W3Mo5 (space group C2) (+2.4% biaxial strain in the (001) plane) was studied in r2SCAN meta-GGA (remark: doubtful), where its energy relative to the unstrained cell equals 25.39 meV/atom.
Within DFT (PBEsol), a freestanding sheet of PtSnSe<sub>4</sub> is found to have a lattice constant a of 3.754 Å, a lattice constant b of 6.486 Å, a mean distance to the nearest neighbour of 2.539 Å, a height between the outermost atoms of 3.000 Å, a shortest distance from Pt to its first shell of neighbours of 2.510 Å and a longest distance from Pt to its first shell of neighbours of 2.510 Å.
Within GFN1-xTB (tight binding), ordered Al<sub>0.5</sub>Ga<sub>1.5</sub>O<sub>3</sub> (space group No. 8) (+1.5% biaxial strain in the (001) plane) is found to have an energy relative to the unstrained cell of 3.925 meV/atom and a mean in-plane stress, positive in tension of 3.708 GPa.
ReMoS<sub>2</sub>Se<sub>2</sub> (space group No. 156) was studied in PBE+D3(BJ), where its volume equals 18.1 Å³ per atom.